Computed values

HfSnO$_4$ (P2/c) by HSE06 → theoretical lowest direct bandgap 5.32 eV, mass density 8.29 g/cm^3, energy relative to competing phases 28 meV atom⁻¹
YBiS$_3$ (Pnma) by HSE06 → theoretical lowest direct bandgap 2.35 eV